Simulation summary

| Crystal | Symmetry | Method | DOS within ~0.4 eV of EF [states/eV per atom] |
|---|---|---|---|
| Pt1 Ti3 | Pm-3m, No. 221 | DFT (LDA) | 1.572 |